Simulation summary

(110) RuPdZnPb surface (#99), 11.4-Å-thick slab by GGA-PBEsol → surface energy 1.02 J/m2
(101̄0) HfCoGa surface (#189), 11.9-Å-thick slab by PET-OMat-S (machine-learned potential) → surface energy 1.96 J/m2
(010) Li₂TaNbO₆ surface (#38), 13.1-Å-thick slab by GGA-PBE (remark: doubtful: it includes the strain energy of another functional's geometry) → surface energy 0.14 J/m2
(001) NbO₂ surface (#12), 18.9-Å-thick slab by GGA-PBEsol → surface energy 1.01 J/m2